Calculated properties

| Formula | Symmetry | System | Method | Remark | Result |
|---|---|---|---|---|---|
| 4H-SiC | - | Gd at the C position, 4H polytype, C k site, charge state +2, 1 unpaired electron, Gd relaxed off-site, free-carrier scattering neglected, defect concentration 1×10²⁰ cm⁻³ | PBEsol (partly with r2SCAN force constants) + T-matrix and Boltzmann transport | the same calculation in r2SCAN missed its lab check on dopants that give free carriers; the defect's scattering is probably a little low; leaves out scattering by the defect's spin or reorientation; may not be converged in the phonon mesh; from a small supercell, whose images affect the defect strongly; rough, as its distortion may be an artifact of one k-point | 300 K lattice thermal conductivity k<sub>⊥c</sub> 78.0 W/mK; lattice thermal conductivity along the c axis at 300 K 74.8 W/mK |
| gaseous B(SiH3)3 | - | name: tris(silyl)borane | binary-encounter-Bethe (BEB) theory on G0W0 levels//ωB97X-D3(BJ) | this method missed its lab check | maximum total electron-impact ionization cross section 16.4 Å² |
| SiO<sub>2</sub> on the {0001} faces of 4H-SiC | - | C atom (bonded to 1 C at 1.57 Å and 3 Si at 1.92 to 1.94 Å; 1.7 Å from the defect's centre; 5.9 Å into the 4H-SiC from the interface at the C face (000-1) of 4H-SiC) at a Si vacancy (charge +1; spin moment 1 μB; 6.4 Å into the 4H-SiC from the interface at the C face (000-1) of 4H-SiC) in a stack | HSE06 ΔSCF | atoms' shifts narrowly missed their lab check; one small model of the interface; the mean of any spin-split line; atoms move off their sites | C 1s core-level shift relative to the same atom in the defect-free structure 1.11 eV |
| A-La<sub>2</sub>O<sub>3</sub> | - | Sb at the La position, total magnetization (μB): 1 for q = +1, 0 for q = 0 | DFT (r2SCAN) | one charge is never the lowest (negative U); the host also self-traps holes; such barriers missed their lab check, and real ones can be far lower | Marcus barrier height for hole trapping at the defect with charge 0 0.00 eV |
| ZnSe (F-43m) with P on 6.25% of the Se sites (1.4×10²¹ cm⁻³) | - | periodic array of neutral dopants, at the undoped r2SCAN lattice, no spin-orbit coupling | DFT (r2SCAN) | not checked against measurements | E<sub>V</sub> − E<sub>F</sub> (undoped host with the same number of holes in jellium) 0.223 eV |
| reaction SiH3CH3* → SiH2CH3* + H* on Si-terminated C54-TiSi2(111) precovered with 3.9 (Cp) per nm² | - | A = 1.82 nm² | r2SCAN+rVV10//rev-vdW-DF2 | the same calculation in rev-vdW-DF2 missed its lab check on clean surfaces' barriers; the layer has a lower arrangement that the search missed | barrier height from the adsorbed reactant to the transition state 0.68 eV; transition-state energy referenced to the vapour-phase reactant 0.36 eV |
| polar orthorhombic (Pca21) HfO<sub>2</sub> with Er on 6.25% of the cation sites and compensating vacancies on 1.56% of the O sites | - | (001)-oriented film at -2% biaxial strain, single Hf<sub>30</sub>Er<sub>2</sub>O<sub>63</sub> special quasirandom structure, lowest unconstrained polarization-switching path found for 32 formula units | DFT (PBEsol) | not checked against measurements; the path passes a structure below both polar states | polarization reversal barrier 27.8 meV per formula unit |
| gaseous CoS | - | name: cobalt monosulfide | G0W0@ωB97X-D3(BJ)//ωB97X-D3(BJ) | not checked against measurements | binding energy of occupied level 7 counted down from the HOMO, degenerate levels counted once 10.7 eV; binding energy of occupied level 8 counted down from the HOMO, degenerate levels counted once 11.5 eV; binding energy of occupied level 9 counted down from the HOMO, degenerate levels counted once 12.0 eV; binding energy of occupied level 10 counted down from the HOMO, degenerate levels counted once 12.1 eV; binding energy of occupied level 11 counted down from the HOMO, degenerate levels counted once 12.4 eV; binding energy of occupied level 12 counted down from the HOMO, degenerate levels counted once 19.4 eV |
| HfF<sub>4</sub>(100) surface with one added formula unit of HfF<sub>4</sub> | - | ligand transfer F* + Sn(acac)2 → acac* + SnF(acac), which hands acac to the added Hf atom (originally bonded to 6 F), cell area 1.52 nm² | ωB97M-V//r2SCAN+rVV10 | r2SCAN+rVV10 missed its lab check on barriers; a lower path may exist; a more strongly bound state lies off this path | E<sub>a</sub>,overall (largest rise from any state to a later one, incl. desorption) 1.54 eV |
| aqueous cleavage of the Si-C bond of SiF3-CH=CH2 (a cluster model of a low-k film, as made or after a plasma) by acid hydrolysis with H3O⁺ | - | 3 extra explicit H2O, [etchant] = 1 M, associative pathway | PBE0-D3(BJ)/SMD//B3LYP-D4 | this method missed its lab check; probably too high, as the hydronium must stay beside the bond | maximum Gibbs energy rise from the reactants or any minimum to a later transition state at 25 °C 140.3 kJ/mol; log10 of the per-bond transition state theory rate in s⁻¹ at 25 °C in 1 M etchant -11.8 |
| bare amorphous HfO2 | - | etch step *HfBr3 + HBr(g) → *HfBr3-Br + H (on 1 O), where Br is shared with Hf and Hf (HBr splitting its H-Br bond; once the site has reacted with 3 HBr), 1.19 nm² cell | r2SCAN+rVV10 | not checked against measurements; a higher saddle may lie on the way; a lower path may exist; a surface atom is also pulled from its site; one patch of a glass that a learned potential made; other bonds change too; the product isn't quite the equation's; the saddle covers only a later part of the step; the saddle covers only part of the step; the saddle may be that of another motion | reverse activation barrier, E<sub>a</sub>,rev 0.80 eV |
| Al2 Pt1 | No. 225 | vacancy-mediated Ni diffusion, Al-site substitutional–vacancy pair, vacancy also on the Al site | RPBE on r2SCAN geometries | not checked against measurements | vacancy–solute binding energy, positive for attraction 0.29 eV |
| wurtzite Zn0.67Mg0.33O with Be on 4.17% of the cation sites | - | stress-free, one quasi-random Zn30Mg16Be2O48 cell | DFT (r2SCAN) | not checked against measurements | longitudinal wave velocity along the c axis at constant electric displacement 6.96 km s⁻¹ |
| bond-breaking step N<sub>2</sub>O* → N<sub>2</sub>* + oxygen adatom on molybdenum (110) with a preadsorbed CO density of 10.7 nm⁻² | - | A = 1.12 nm² | r2SCAN+rVV10//rev-vdW-DF2 | the same calculation in rev-vdW-DF2 missed its lab check on clean surfaces' barriers; an adsorbed state may be short-lived; the layer rearranges into a higher form than its reference, and a lower one may exist | barrier height from the adsorbed reactant to the transition state 0.20 eV |
| adsorbed CH<sub>3</sub>C(CH<sub>3</sub>)NCCH<sub>2</sub> on the Al/Cu-terminated (001) facet of the η2 phase of CuAl (lattice parameters a > c > b) | - | - | r2SCAN+rVV10//rev-vdW-DF2 | the same calculation in rev-vdW-DF2 missed its lab check | ΔE<sub>form</sub> with CH<sub>4</sub>, NH<sub>3</sub> and H<sub>2</sub> gases as the energy reference 5.11 eV |
| bare tetragonal SrTiO3(001), TiO2-ended | - | ordered monolayer of the carboxylic acid C11H5F17O2 (R-COOH → RCOO* + H*, R = 1H,1H,2H,2H-perfluorodecyl, H* on a surface anion), molecules packed at 3.3 per nm², 1 to a cell | BEEF-vdW on rev-vdW-DF2 geometries | this kind of calculation missed its lab check; such changes were mostly too negative | work function shift ΔΦ on coating (vacuum-level step, excluding band bending) 0.95 eV |